crystal	space group	system	method	remark	surface formation energy [J m⁻²]
AgHg₂BS₄(100)	Pmn2₁, No. 31	-	r2SCAN+rVV10	-	0.36
Ag2GaBSe4	I-4	(101) surface	r2SCAN	-	0.29
lithium niobate-type MgTiO₃(10-14)	-	-	r2SCAN	may be polar	2.62
BaPd₂As₂(118)	I4/mmm, No. 139	-	r2SCAN	-	0.79
CaLa₂TiO₆(010)	P2₁/c, No. 14	-	r2SCAN+rVV10	-	1.18
CuIn₃₁Sn₁₆Se₁₆(110)	P2, No. 3	-	r2SCAN+rVV10	-	0.49
Sr16SnSi7O32	P1	(100) surface	r2SCAN	-	0.95
Ag₈Hg₃Sn₄TaSe₁₆(10-1)	P1, No. 1	-	r2SCAN+rVV10	-	0.32
WC-type VN(10-10)	-	-	PBEsol	-	3.52
AuGa	Pnma	(110) surface	RPBE	-	0.49
AgSn2Sb3	Cc	(11-1) surface	r2SCAN	-	0.43
Mn₃Al₅(001)	I4/mmm, No. 139	-	r2SCAN	-	1.58
Y₁₆Mo₁₅O₄₄(AsO₄)	P-1, No. 2	(1-10) surface plane	r2SCAN+U	-	1.50
Sr₂La₈Si₅CO₂₆(100)	P1, No. 1	-	r2SCAN	-	0.94
SrMg₂Ga₂N₄(130)	P4/m, No. 83	-	r2SCAN	-	1.29
Zr₃Mn₂Ni₄(10-1)	P-1, No. 2	-	r2SCAN	-	2.03
jimboite (Mn₃(BO₃)₂)	-	(011) surface plane	r2SCAN+U	-	0.63
Ag₂BeSnS₄(213)	I-42m, No. 121	-	r2SCAN+rVV10	may be polar	0.68
Ac7Rh5	Cmcm	(011) surface	r2SCAN	-	0.72
ScIrAl(201)	Pnma, No. 62	-	r2SCAN	-	1.75
Pd₂ZrGa(111)	Fm-3m, No. 225	-	r2SCAN	-	1.55
Ag₂MgSiS₄(230)	Pmn2₁, No. 31	-	r2SCAN	perhaps lowered by a distortion	0.32
Mg₈Ga₁₆Si₈As₃₁P(20-1)	Cm, No. 8	-	r2SCAN	-	0.72
ScZr₃N₄(100)	Pm-3m, No. 221	-	r2SCAN+rVV10	-	1.82